According to rev-vdW-DF2, the reaction cyclo[C(CHCH3)CHCHCHCHCH]* + O* → cyclo[C(CHCH2)CHCHCHCHCH]* + OH* on Mo(111) has a breaking C-H bond distance at the TS of 1.46 Å, a H···O distance in the TS geometry (bond making) of 1.27 Å, a modulus of the imaginary harmonic frequency of the transition structure on a rigid slab of 1444 1/cm, a q_ads(TS), net Bader charge of -2.02 e and an E_ZPE(TS) − E_ZPE(IS) of -0.21 eV. According to rev-vdW-DF2, the reaction MeCpH* → (MeCp)* + H* on Ir(211) (MeCpH: 1-methylcyclopentadiene) has a breaking C-H bond distance at the TS of 1.46 Å, a modulus of the imaginary harmonic frequency of the transition structure on a rigid slab of 674 1/cm, a q_ads(TS), net Bader charge of -0.05 e and an E_ZPE(TS) − E_ZPE(IS) of -0.14 eV.